DFT results

MACE-MPA-0 (machine-learned potential) run on Sn2GeSiO8 (P2/m), +4.5% biaxial strain in the (001) plane finished: E_strained − E_unstrained = 40.16 meV atom⁻¹, direction-averaged in-plane stress σip (positive for tension) = 13.07 GPa
optB88-vdW run on LiInTe2 (R3m), +2% biaxial strain in the (0001) plane, other dimensions held (remark: doubtful: it includes the strain energy of another functional's geometry) finished: E_strained − E_unstrained = -3.704 meV atom⁻¹
DFT-PBE run on InAl2N3 (P6_3mc), +1.12% shear strain between [1-100] and [0001] finished: E_strained − E_unstrained = 0.349 meV atom⁻¹, shear stress τ = 0.803 GPa
rigid-ion Morse (force field) run on MgZn5O6 (P3m1), -3% biaxial strain in the (10-10) plane finished: E_strained − E_unstrained = 9.300 meV atom⁻¹, direction-averaged in-plane stress σip (positive for tension) = -4.099 GPa
DFT-PBE run on YIn3N4 (Cmmm), -0.75% biaxial strain in the (100) plane finished: E_strained − E_unstrained = 1.659 meV atom⁻¹, direction-averaged in-plane stress σip (positive for tension) = -2.493 GPa
DFT-PBE run on Ca4Al6O13 (I-43m), -3% biaxial strain in the (001) plane, other dimensions held (remark: doubtful) finished: E_strained − E_unstrained = 19.37 meV atom⁻¹
PET-OMAD-S (machine-learned potential) run on Bi5Sb3 (R3m), +0.8% uniaxial strain along [11-20] finished: E_strained − E_unstrained = 0.283 meV atom⁻¹, longitudinal stress in uniaxial tension (+) or compression (−) = 0.367 GPa
PET-OMAD-S (machine-learned potential) run on TaNbAsP (Imm2), +2.4% biaxial strain in the (001) plane finished: E_strained − E_unstrained = 17.35 meV atom⁻¹, direction-averaged in-plane stress σip (positive for tension) = 7.142 GPa
DFT-PBE run on Ta2O5 (Pmm2), +1.6% uniaxial strain along [010], other dimensions held finished: E_strained − E_unstrained = 2.258 meV atom⁻¹, longitudinal stress in uniaxial tension (+) or compression (−) = 3.836 GPa
MACE-MPA-0+D3(BJ) (machine-learned potential) run on MgCdZn2O4 (Amm2), +1.5% uniaxial strain along [010], other dimensions held finished: E_strained − E_unstrained = 1.189 meV atom⁻¹, longitudinal stress in uniaxial tension (+) or compression (−) = 1.844 GPa
PET-OMat-S (machine-learned potential) run on TiMoN (I-4m2), +0.8% biaxial strain in the (001) plane finished: E_strained − E_unstrained = 1.542 meV atom⁻¹, direction-averaged in-plane stress σip (positive for tension) = 2.392 GPa
PET-MAD-S 1.6 (machine-learned potential) run on TaNbN2 (P3m1), +1% uniaxial strain along [11-20] finished: E_strained − E_unstrained = 1.397 meV atom⁻¹, longitudinal stress in uniaxial tension (+) or compression (−) = 4.127 GPa
GFN1-xTB (tight binding) run on Sn2GeSi7 (R3m), -1.5% biaxial strain in the (0001) plane finished: E_strained − E_unstrained = 4.091 meV atom⁻¹, direction-averaged in-plane stress σip (positive for tension) = -1.673 GPa
MACE-MPA-0+D3(BJ) (machine-learned potential) run on YIn2AlO6 (R3), +1.6% uniaxial strain along [0001] finished: E_strained − E_unstrained = 1.850 meV atom⁻¹, longitudinal stress in uniaxial tension (+) or compression (−) = 3.050 GPa
PET-MAD-S 1.6 (machine-learned potential) run on InP, +2.4% shear strain between [110] and [001] finished: E_strained − E_unstrained = 1.944 meV atom⁻¹, shear stress τ = 1.002 GPa
DFT-PBE run on rhombohedral LaGaO3, +1.2% biaxial strain in the (0001) plane finished: E_strained − E_unstrained = 3.459 meV atom⁻¹, direction-averaged in-plane stress σip (positive for tension) = 3.994 GPa
MACE-MPA-0 (machine-learned potential) run on Sc3Ga2AlN6 (P3m1), +1.5% biaxial strain in the (0001) plane finished: E_strained − E_unstrained = 3.590 meV atom⁻¹, direction-averaged in-plane stress σip (positive for tension) = 2.905 GPa
Stillinger-Weber (force field) run on MoSe2, free-standing 2D crystal, +2% biaxial strain in its plane finished: E_strained − E_unstrained = 10.21 meV atom⁻¹, mean normal membrane stress (tension positive) = 2.475 N/m
DFT-PBE run on Rb2ScAgBr6 (Fm-3m), +4.5% biaxial strain in the (111) plane, other dimensions held finished: E_strained − E_unstrained = 18.43 meV atom⁻¹, direction-averaged in-plane stress σip (positive for tension) = 1.680 GPa
WC run on spinel CdIn2O4 (Fd-3m), +1% uniaxial strain along [110] finished: E_strained − E_unstrained = 0.479 meV atom⁻¹, longitudinal stress in uniaxial tension (+) or compression (−) = 1.260 GPa
PBE+D3(BJ) run on BiSbTe2 (P3m1), +2.4% biaxial strain in the (0001) plane finished: E_strained − E_unstrained = 7.583 meV atom⁻¹, direction-averaged in-plane stress σip (positive for tension) = 1.536 GPa
SevenNet-l3i5 (machine-learned potential) run on type-VIII clathrate Si, +2.4% uniaxial strain along [001] finished: E_strained − E_unstrained = 3.758 meV atom⁻¹, longitudinal stress in uniaxial tension (+) or compression (−) = 2.243 GPa
rigid-ion Morse (force field) run on cubic SrTiO3, -1.5% uniaxial strain along [001] finished: E_strained − E_unstrained = 1.533 meV atom⁻¹, longitudinal stress in uniaxial tension (+) or compression (−) = -2.757 GPa
SevenNet-l3i5 (machine-learned potential) run on ZrWTi2N4 (P-3m1), +2.25% shear strain between [1-100] and [11-20] finished: E_strained − E_unstrained = 1.885 meV atom⁻¹, shear stress τ = 2.474 GPa
DFT-PBE run on Si2CGe (R3m), -1% biaxial strain in the (0001) plane (remark: doubtful) finished: E_strained − E_unstrained = 1.320 meV atom⁻¹
Stillinger-Weber (force field) run on CdHgS2 (Pmm2), -3% biaxial strain in the (100) plane, other dimensions held finished: E_strained − E_unstrained = 22.39 meV atom⁻¹, direction-averaged in-plane stress σip (positive for tension) = -5.055 GPa
SevenNet-0 (machine-learned potential) run on Sr2HfTiO6 (P4/m), -0.5% uniaxial strain along [001] finished: E_strained − E_unstrained = 0.284 meV atom⁻¹, longitudinal stress in uniaxial tension (+) or compression (−) = -1.388 GPa
DFT-PBE run on KNaH2S2 (Pm), -1.5% biaxial strain in the (001) plane finished: E_strained − E_unstrained = 0.522 meV atom⁻¹, direction-averaged in-plane stress σip (positive for tension) = -0.269 GPa
PET-MAD-S 1.6 (machine-learned potential) run on tetragonal CrB, +6.75% shear strain between [110] and [001] finished: E_strained − E_unstrained = 23.40 meV atom⁻¹, shear stress τ = 13.79 GPa
MACE-MPA-0 (machine-learned potential) run on VMoN2 (P-6m2), +2% biaxial strain in the (0001) plane finished: E_strained − E_unstrained = 12.48 meV atom⁻¹, direction-averaged in-plane stress σip (positive for tension) = 10.01 GPa
PET-OMAD-S (machine-learned potential) run on CdHgMg2Se4 (Pmm2), +4.5% shear strain between [010] and [100] finished: E_strained − E_unstrained = 1.386 meV atom⁻¹, shear stress τ = 0.358 GPa
MACE-MPA-0 (machine-learned potential) run on CaIn2 (P63/mmc), +1.2% biaxial strain in the (0001) plane finished: E_strained − E_unstrained = 1.977 meV atom⁻¹, direction-averaged in-plane stress σip (positive for tension) = 0.939 GPa